- In2GaAs3 (I-4m2): Meep, on r2SCAN+rVV10 with the gap of HSE06 wire-grid PER at 193 nm 19.8 dB, 193 nm transmittance as a wire-grid polarizer 35 %